formula, symmetry, system, functional, result
MnPdSeS3, "Cm, monoclinic", -, SCAN+rVV10, volume 19.2 Å³ per atom
In3B2AsSb4, Imm2, -, DFT (PBEsol), energy of formation 0.31 eV per atom
RbLa2TlSe4, "P-6m2, hexagonal", -, PET-OMAD-S (machine-learned potential), elastic constant C44 19.46 GPa; Poisson's ratio (Hill average) 0.330; longitudinal speed of sound in a polycrystal 2.954 km/s; transverse speed of sound in a polycrystal 1.487 km/s; elastic Debye temperature 156.6 K
ordered In0.25Al0.625Ga0.125Te0.5S0.5, "Cm, monoclinic", +2.4% biaxial strain in the (100) plane, HSE06+D3, lattice constant a 33.81 Å; lattice constant b 3.965 Å; lattice constant c 6.865 Å; density 3.955 g/cm³; mean distance to the nearest neighbour 2.534 Å; shortest distance from Ga to its first shell of neighbours 2.476 Å